r²SCAN run on Pb2ZrHfO6 (P4mm, No. 99) finished: electron effective mass = 0.33 mₑ
DFT-LDA run on WCrO6 (P21/m, No. 11), +2% biaxial strain in the (001) plane finished: electron effective mass = 1.36 mₑ
r2SCAN+D3(BJ) run on Sn5ZnO6 (P4mm, No. 99) finished: electron effective mass = 0.38 mₑ
rev-vdW-DF2 run on Ge7Si5 (Cm) (remark: doubtful) finished: electron effective mass = 0.27 mₑ
TASK run on InGa2AlAs4 (Cm, No. 8) (remark: doubtful) finished: electron effective mass = 0.11 mₑ
GGA-PBEsol run on ZrCoAs (F-43m, No. 216) finished: electron effective mass = 2.40 mₑ
GGA-PBEsol run on ZnS (P63mc, No. 186), +1% biaxial strain in the (0001) plane finished: electron effective mass = 0.17 mₑ; vs expt.: unstrained ZnS (hexagonal (C6v)): electron mass = 0.28 m_e (single crystal)
GGA-PBE run on Mg2SnSiN4 (C2, No. 5), +3.6% biaxial strain in the (001) plane, other dimensions held finished: electron effective mass = 0.22 mₑ